{"formula": "As₄Se₅", "sg": "P2₁/m", "case": "under an applied pressure of 6 GPa", "xc": "rVV10", "volume [A^3/atom]": 23.7}
{"formula": "Al₃CoSc₃Sn₂", "sg": "P-62m", "xc": "optB88-vdW", "volume [A^3/atom]": 19.1}
{"formula": "TiMoN2", "sg": "Pmmn", "xc": "DFT (PBEsol)", "volume [A^3/atom]": 9.5}
{"formula": "AlN₂Sc", "sg": "Pmc2₁", "xc": "DFT (PBEsol)", "volume [A^3/atom]": 11.7}
{"formula": "HfS₂", "sg": "P6₃mc", "xc": "r2SCAN+D3(BJ)", "volume [A^3/atom]": 22.6}
{"formula": "Hg₄SSe₂Te", "sg": "Pmm2", "xc": "DFT-LDA", "volume [A^3/atom]": 28.6}
{"formula": "Cu₂Ta", "sg": "I4/mmm", "xc": "DFT (r2SCAN)", "volume [A^3/atom]": 13.7}
{"formula": "AgInTiZr", "sg": "P4mm", "xc": "MACE-MPA-0 (machine-learned potential)", "volume [A^3/atom]": 19.7}